[rev-vdW-DF2] otherwise H-passivated (111) surface of Si, band of the Si-H stretch of SiH bonded to three Si (one mode per cell) at the reacting site after the step SiH4(g) → SiH3* + H* (at two neighbouring top atoms (bare Si and bare Si)), computational cell 1.2 nm² in area (remark: not checked against measurements; the product may have lower forms): I_IR per cell (E ⊥ surface) = 11 km/mol